optB88-vdW//rev-vdW-DF2 gives the reaction CH3C(O)NC* → CH2C(O)NC* + H* on Ru(10-15) (remark: the same calculation in rev-vdW-DF2 missed its lab check) an activation barrier from the adsorbed reactant of 0.55 eV. rev-vdW-DF2 predicts that the surface reaction SiH2F_ads → SiH2_ads + F_ads on single-crystal Ir(211) (remark: this method missed its lab check; a pose with a barely broken bond is lower) has an activation barrier from the adsorbed reactant of 0.84 eV. rev-vdW-DF2 predicts that the reaction Rh(hfac)(CO)2* → Rh(CF3C(O)CC(CF3)O)(CO)2* + H* on Rh(211) (hfac: hexafluoroacetylacetonate) (remark: this method missed its lab check) has an activation barrier from the adsorbed reactant of 1.26 eV and an energy of the transition state relative to the gas-phase reactant of -2.63 eV. rev-vdW-DF2 predicts that chlorine transfer from adsorbed SiClI to the Si-terminated (10-11) surface of hexagonal MoSi2 to form adsorbed SiI (remark: this method missed its lab check; the surface itself rearranges) has an activation barrier from the adsorbed reactant of 0.27 eV. r2SCAN+rVV10//rev-vdW-DF2 gives the reaction Mo(NH3)F4* → MoF4* + NH3* on Mo/N-terminated β-Mo2N(001) (remark: the same calculation in rev-vdW-DF2 missed its lab check; may include the slab's own magnetism; the barrier may be too low, as DFT didn't follow the whole path) an activation barrier from the adsorbed reactant of 1.10 eV. RPBE//rev-vdW-DF2 gives the reaction H2O* → OH* + H* on Al/Rh-terminated RhAl(110) an activation barrier from the adsorbed reactant of 0.62 eV and an energy of the transition state relative to the gas-phase reactant of 0.45 eV. r2SCAN+rVV10//rev-vdW-DF2 gives the reaction Ru(EtCp)* → Ru* + (EtCp)* on Ru/Si-terminated CsCl-type RuSi(110) (remark: the same calculation in rev-vdW-DF2 missed its lab check) an activation barrier from the adsorbed reactant of 2.38 eV. optB88-vdW//rev-vdW-DF2 predicts that the reaction Ta(N(CH3)2)3(NH3)* → Ta(N(CH3)2)3* + NH3* on N-terminated ε-TaN(10-11) (remark: the same calculation in rev-vdW-DF2 missed its lab check) has an activation barrier from the adsorbed reactant of 0.56 eV. optB88-vdW//rev-vdW-DF2 predicts that *CH2CN → *CH2 + *CN on the Si-terminated (111) facet of NiSi2 (remark: the same calculation in rev-vdW-DF2 missed its lab check) has an activation barrier from the adsorbed reactant of 1.66 eV. optB88-vdW//rev-vdW-DF2 predicts that the reaction AlH(CH3CH(CH3)O)* → AlH* + CH3CH(CH3)O* on Al-terminated γ-TiAl(110) (remark: the same calculation in rev-vdW-DF2 missed its lab check) has an activation barrier from the adsorbed reactant of 0.54 eV. r2SCAN+rVV10//rev-vdW-DF2 predicts that the reaction Mo(CH2CHCH2)Cp(CO)2* → MoCp(CO)2* + CH2CHCH2* on Mo(111) (remark: the same calculation in rev-vdW-DF2 missed its lab check) has an activation barrier from the adsorbed reactant of 0.46 eV and an energy of the transition state relative to the gas-phase reactant of -4.06 eV. r2SCAN+rVV10//rev-vdW-DF2 predicts that the surface reaction BHCl_ads → BH_ads + Cl_ads on single-crystal W(110) (remark: the same calculation in rev-vdW-DF2 missed its lab check) has an activation barrier from the adsorbed reactant of 0.39 eV. r2SCAN+rVV10//rev-vdW-DF2 predicts that the reaction Ni(CH2CHCH2)(Cp)* → Ni(Cp)* + CH2CHCH2* on Al/Ni-terminated NiAl(110) precovered with 12.8 Al per nm² (cell cross-section 0.94 nm^2) (remark: the same calculation in rev-vdW-DF2 missed its lab check on clean surfaces' barriers; DFT didn't follow the whole path) has an activation barrier from the adsorbed reactant of 0.52 eV and an energy of the transition state relative to the gas-phase reactant of -0.26 eV. RPBE//rev-vdW-DF2 gives *Ti(NH3)F2 → *Ti(NH2)F2 + *H on the N/Ti-terminated TiN(100) facet (remark: the barrier may be too low, as DFT didn't follow the whole path) an activation barrier from the adsorbed reactant of 0.72 eV. rev-vdW-DF2 predicts that *CH3CCH → *CH3CC + *H on TaSi2(10-12) (Si-terminated) (remark: this method missed its lab check; the surface itself rearranges) has an activation barrier from the adsorbed reactant of 0.98 eV and an energy of the transition state relative to the gas-phase reactant of -1.53 eV. optB88-vdW//rev-vdW-DF2 predicts that the reaction N(CH3)2* → CH3NCH2* + H* on Si-terminated TiSi(210) (axes b < c < a) (remark: the same calculation in rev-vdW-DF2 missed its lab check) has an activation barrier from the adsorbed reactant of 1.04 eV. optB88-vdW//rev-vdW-DF2 gives the reaction SiH3N(C(CH3)(NCH(CH3)2))(CH(CH3)2)* → SiH2N(C(CH3)(NCH(CH3)2))(CH(CH3)2)* + H* on Co/Si-terminated CoSi(100) (remark: the same calculation in rev-vdW-DF2 missed its lab check; it probably has a faster way to split) an activation barrier from the adsorbed reactant of 0.50 eV and an energy of the transition state relative to the gas-phase reactant of -2.01 eV. RPBE//rev-vdW-DF2 predicts that the surface reaction CH2C(O)CHC(CH)O_ads → CH2C(O)CHC(C)O_ads + H_ads on single-crystal Co(0001) has an activation barrier from the adsorbed reactant of 0.70 eV. r2SCAN+rVV10//rev-vdW-DF2 gives the reaction Al(CH3)2(Cp)* → Al(CH3)(Cp)* + CH3* on Al-terminated RuAl(100) (remark: the same calculation in rev-vdW-DF2 missed its lab check) an activation barrier from the adsorbed reactant of 0.79 eV and an energy of the transition state relative to the gas-phase reactant of -0.80 eV. optB88-vdW//rev-vdW-DF2 predicts that *SiHCH3 → *SiCH3 + *H on the Ni/Si-terminated NiSi(111) facet (remark: the same calculation in rev-vdW-DF2 missed its lab check; the surface itself rearranges; the saddle is mainly another motion than the bond's breaking) has an activation barrier from the adsorbed reactant of 0.47 eV. RPBE//rev-vdW-DF2 gives *CHOH → *HCO + *H on the Al/Sc-terminated Al3Sc(111) facet an activation barrier from the adsorbed reactant of 0.71 eV. RPBE//rev-vdW-DF2 predicts that the reaction (CH3)3CN* → CH3C(CH2)(CH3)N* + H* on Si-terminated Mo3Si(110) has an activation barrier from the adsorbed reactant of 1.47 eV. r2SCAN+rVV10//rev-vdW-DF2 gives the reaction SiHCH3* → SiCH3* + H* on Si-terminated IrSi(011) (axes b < a < c) (remark: the same calculation in rev-vdW-DF2 missed its lab check; the saddle has no imaginary mode on a rigid slab) an activation barrier from the adsorbed reactant of 0.53 eV. RPBE//rev-vdW-DF2 gives *CH2OH → *CH2 + *OH on the Si-terminated (110) facet of Mo5Si3 an activation barrier from the adsorbed reactant of 0.52 eV.